[r2SCAN] a-InGaZnO₄ (cooling rate 270 K/ps), O atom (bonded to 2 In and 2 Ga; 2.52 Å from the defect) at interstitial H (charge +1; as a hydroxyl; nearest metals Ga at 2.4 Å, In at 2.6 Å, In at 2.8 Å, Zn at 2.9 Å and Ga at 3.1 Å) (remark: not checked against measurements; a learned potential made the glass; without the cell's charged background, about 0.2 eV higher per unit of positive charge; with the core hole its sign may differ): initial-state contribution to the O 1s binding energy shift from the average over O atoms in the defect-free film = 0.14 eV, initial-state oxygen 1s core-electron binding energy minus that of the same atom without the defect = 0.11 eV